{"formula": "WMoGeSi3 (010)", "sg": "Amm2", "case": "9.1 Å film", "xc": "r2SCAN+rVV10", "work function Φ [eV]": 4.36}
{"formula": "Mo3CrN4 (10-10)", "sg": "P-3m1", "case": "12.3 Å film", "xc": "DFT-LDA", "remark": "doubtful", "density of states N(E) averaged over approximately EF ± 0.2 eV [states/eV per atom]": 0.613}
{"formula": "Ti2TaNbO8", "sg": "Immm", "xc": "GGA-PBE", "maximum local spin moment [μ_B]": 0.301}
{"formula": "HfZr5N6", "sg": "C2/m", "xc": "r²SCAN", "density of states N(E) averaged over approximately EF ± 0.4 eV [states/eV per atom]": 0.308}
{"formula": "ordered Mo0.25W0.75O2", "sg": "P-6m2", "xc": "PBE+D3(BJ)", "mh* (harmonic average over directions) [m_0]": 0.494}
{"formula": "Li3Ag2F5", "sg": "Immm", "xc": "HSE06+D3(BJ)", "calculated band gap [eV]": 2.61}
{"formula": "WMoS2Se2", "sg": "Cm", "case": "sheet, 1 layer", "xc": "r2SCAN+D3(BJ)", "remark": "doubtful", "EA [eV]": 3.67}
{"formula": "Ti6AlTlN2", "sg": "Fm-3m", "xc": "GGA-PBE", "remark": "doubtful", "density of states N(E) averaged over approximately EF ± 0.4 eV [states/eV per atom]": 1.041}